First-principles data

When a single gas-phase pair of neutral Ar and Bi atoms (collision: head-on, energy: CM frame, electronic state: lowest found) is calculated with scalar-relativistic PBE0 (remark: not checked against measurements; lacks spin-orbit coupling, which matters here), the r_min at 1 eV is 2.684 Å, the r_min at 3 eV is 2.224 Å, the r_min at 10 eV is 1.820 Å, the r_min at 30 eV is 1.507 Å and the r_min at 100 eV is 1.174 Å.

When a single gas-phase pair of neutral Si and Rb atoms (collision: head-on, energy: CM frame, electronic state: lowest found) is calculated with scalar-relativistic Hartree-Fock (remark: not checked against measurements), the r_min at 1 eV is 2.376 Å, the r_min at 3 eV is 2.142 Å, the r_min at 10 eV is 1.705 Å, the r_min at 30 eV is 1.372 Å, the r_min at 100 eV is 1.041 Å and the r_min at 300 eV is 0.747 Å.

We ran scalar-relativistic ωB97M-V on an isolated pair of neutral Na and Tc atoms (lowest electronic state found, head-on collision, by centre-of-mass energy) (remark: not checked against measurements) and found that its r_min at 1 eV is 2.036 Å, its r_min at 3 eV is 1.827 Å, its r_min at 10 eV is 1.514 Å, its r_min at 30 eV is 1.250 Å, its r_min at 100 eV is 0.955 Å and its r_min at 300 eV is 0.702 Å.

When a single gas-phase pair of neutral Ti and Cu atoms (collision: head-on, energy: CM frame, electronic state: lowest found) is calculated with scalar-relativistic PBE0 (remark: not checked against measurements), the r_min at 1 eV is 1.782 Å, the r_min at 3 eV is 1.640 Å, the r_min at 10 eV is 1.410 Å, the r_min at 30 eV is 1.182 Å, the r_min at 100 eV is 0.932 Å and the r_min at 300 eV is 0.712 Å.

When an isolated pair of neutral Al and Ir atoms (lowest electronic state found, head-on collision, by centre-of-mass energy) is calculated with scalar-relativistic LDA (remark: not checked against measurements; lacks spin-orbit coupling, which matters here), the r_min at 1 eV is 1.642 Å, the r_min at 3 eV is 1.584 Å, the r_min at 10 eV is 1.448 Å, the r_min at 30 eV is 1.260 Å and the r_min at 100 eV is 1.018 Å.

We ran scalar-relativistic PBE0 on a single gas-phase pair of neutral O and F atoms (collision: head-on, energy: CM frame, electronic state: lowest found) (remark: not checked against measurements) and found that its r_min at 1 eV is 1.047 Å, its r_min at 3 eV is 0.997 Å, its r_min at 10 eV is 0.896 Å, its r_min at 100 eV is 0.591 Å, its r_min at 300 eV is 0.4315 Å and its r_min at 1000 eV is 0.2652 Å.

When a single gas-phase pair of neutral Na and Sb atoms (collision: head-on, energy: CM frame, electronic state: lowest found) is calculated with scalar-relativistic PBE0 (remark: not checked against measurements), the r_min at 1000 eV is 0.513 Å and the r_min at 3000 eV is 0.3433 Å.

When an isolated pair of neutral Pd and Ag atoms (lowest electronic state found, head-on collision, by centre-of-mass energy) is calculated with scalar-relativistic Hartree-Fock (remark: not checked against measurements), the r_min at 1000 eV is 0.702 Å and the r_min at 3000 eV is 0.506 Å.

When a single gas-phase pair of neutral As and W atoms (collision: head-on, energy: CM frame, electronic state: lowest found) is calculated with scalar-relativistic PBE0 (remark: not checked against measurements), the r_min at 300 eV is 0.899 Å, the r_min at 1000 eV is 0.668 Å and the r_min at 3000 eV is 0.4941 Å.

When a single gas-phase pair of neutral Ge and I atoms (collision: head-on, energy: CM frame, electronic state: lowest found) is calculated with scalar-relativistic CCSD(T) (remark: not checked against measurements), the r_min at 1 eV is 1.940 Å, the r_min at 3 eV is 1.857 Å, the r_min at 10 eV is 1.680 Å, the r_min at 30 eV is 1.447 Å, the r_min at 100 eV is 1.152 Å and the r_min at 300 eV is 0.905 Å.

We ran scalar-relativistic ωB97M-V on a single gas-phase pair of neutral O and Ge atoms (collision: head-on, energy: CM frame, electronic state: lowest found) (remark: not checked against measurements) and found that its r_min at 1000 eV is 0.3985 Å and its r_min at 3000 eV is 0.2549 Å.

We ran scalar-relativistic PBE0 on a single gas-phase pair of neutral In and Os atoms (collision: head-on, energy: CM frame, electronic state: lowest found) (remark: not checked against measurements) and found that its r_min at 300 eV is 0.987 Å, its r_min at 1000 eV is 0.744 Å and its r_min at 3000 eV is 0.548 Å.

When a single gas-phase pair of neutral Na and Ti atoms (collision: head-on, energy: CM frame, electronic state: lowest found) is calculated with scalar-relativistic ωB97M-V (remark: not checked against measurements), the r_min at 1000 eV is 0.4104 Å and the r_min at 3000 eV is 0.254 Å.

When a single gas-phase pair of neutral Ti and Zr atoms (collision: head-on, energy: CM frame, electronic state: lowest found) is calculated with scalar-relativistic ωB97M-V (remark: not checked against measurements), the r_min at 1000 eV is 0.573 Å and the r_min at 3000 eV is 0.3938 Å.

We ran scalar-relativistic CCSD(T) on a single gas-phase pair of neutral P and Se atoms (collision: head-on, energy: CM frame, electronic state: lowest found) (remark: not checked against measurements) and found that its r_min at 1000 eV is 0.506 Å.

We ran scalar-relativistic LDA on a single gas-phase pair of neutral Al and Se atoms (collision: head-on, energy: CM frame, electronic state: lowest found) (remark: not checked against measurements; the basis may hold a barely bound electron too tightly) and found that its r_min at 300 eV is 0.698 Å.

When an isolated pair of neutral Sc and Te atoms (lowest electronic state found, head-on collision, by centre-of-mass energy) is calculated with scalar-relativistic PBE0 (remark: not checked against measurements), the r_min at 1 eV is 1.935 Å, the r_min at 3 eV is 1.861 Å, the r_min at 10 eV is 1.692 Å, the r_min at 30 eV is 1.452 Å, the r_min at 100 eV is 1.145 Å and the r_min at 300 eV is 0.863 Å.

We ran scalar-relativistic r2SCAN on an isolated pair of neutral He and As atoms (lowest electronic state found, head-on collision, by centre-of-mass energy) (remark: not checked against measurements) and found that its r_min at 1000 eV is 0.2316 Å and its r_min at 3000 eV is 0.1319 Å.

When a single gas-phase pair of neutral S and V atoms (collision: head-on, energy: CM frame, electronic state: lowest found) is calculated with scalar-relativistic r2SCAN (remark: not checked against measurements), the r_min at 300 eV is 0.697 Å, the r_min at 1000 eV is 0.4602 Å and the r_min at 3000 eV is 0.3018 Å.

We ran scalar-relativistic MP2 on a single gas-phase pair of neutral Si and Hg atoms (collision: head-on, energy: CM frame, electronic state: lowest found) (remark: not checked against measurements) and found that its r_min at 1 eV is 1.993 Å, its r_min at 3 eV is 1.830 Å, its r_min at 10 eV is 1.590 Å, its r_min at 30 eV is 1.339 Å, its r_min at 100 eV is 1.065 Å and its r_min at 300 eV is 0.828 Å.

We ran scalar-relativistic ωB97M-V on a single gas-phase pair of neutral Au and Pb atoms (collision: head-on, energy: CM frame, electronic state: lowest found) (remark: not checked against measurements) and found that its r_min at 300 eV is 1.066 Å, its r_min at 1000 eV is 0.808 Å and its r_min at 3000 eV is 0.605 Å.

We ran scalar-relativistic r2SCAN on a single gas-phase pair of neutral Ga and Cd atoms (collision: head-on, energy: CM frame, electronic state: lowest found) (remark: not checked against measurements) and found that its r_min at 1000 eV is 0.630 Å and its r_min at 3000 eV is 0.4551 Å.

We ran scalar-relativistic MP2 on a single gas-phase pair of neutral Na and Rh atoms (collision: head-on, energy: CM frame, electronic state: lowest found) (remark: not checked against measurements) and found that its r_min at 1000 eV is 0.4947 Å and its r_min at 3000 eV is 0.3265 Å.

When a single gas-phase pair of neutral F and Cr atoms (collision: head-on, energy: CM frame, electronic state: lowest found) is calculated with scalar-relativistic LDA (remark: not checked against measurements), the r_min at 1 eV is 1.282 Å, the r_min at 3 eV is 1.242 Å, the r_min at 10 eV is 1.142 Å, the r_min at 30 eV is 0.976 Å, the r_min at 100 eV is 0.747 Å and the r_min at 300 eV is 0.563 Å.